compound, space group, case, theory, remark, result
IrNiSe4, #12, "two-dimensional crystal, layer count 3", r2SCAN+rVV10, -, cleavage energy Ecl 0.70 J m-2
CaTlTeI, #160, "neutral vacant Te site (Vac_Te), 28-atom cell, chemical potentials of the pure elements", rVV10, -, defect formation energy 3.13 eV
Cs2NaScH6, -, "thin film exposing the (110) face, approximately 9 Å thick", r2SCAN, -, calculated Eg 3.06 eV
Al2Ga2TeSeS2, Cm, -, LDA, doubtful, electron effective mass m* 0.36 m₀